Computed values

crystal & system & method & result \\
\hline
clean (0001) surface of Re & reaction N2H4 → NHNH2* + H* (dissociative adsorption), surface cell area 1.05 nm² & r²SCAN+rVV10 & QTAIM (Bader) charge of the reacting N atom at the transition state -0.77 e; QTAIM (Bader) charge of the reacting H atom at the transition state 0.01 e \\
H-covered InN(000-1) & reaction CH3(g) + H* → CH4(g) (abstraction by a radical) at a surface N atom, H on three top atoms in four, 1.30 nm² cell & r²SCAN+rVV10 & QTAIM (Bader) charge of the reacting N atom at the transition state -1.28 e; QTAIM (Bader) charge of the reacting H atom at the transition state 0.26 e; QTAIM (Bader) charge of the reacting C atom at the transition state -0.13 e \\